Q: What does PBE give for In6GaAs7 (R3m) (-0.5% biaxial strain in the (0001) plane)?
A: The E_strain is 0.495 meV per atom and the average in-plane stress (σ_xx + σ_yy)/2 (tensile > 0) is -0.537 GPa.

Task: estimate the r2SCAN+rVV10 result for CuAu (Pm-3m) (on the lattice of CuZn).
Answer: near-Fermi-level density of states (DOS, window half-width ≈ 0.2 eV) 0.249 states/eV per atom and average Fermi velocity 13.93 10⁵ m/s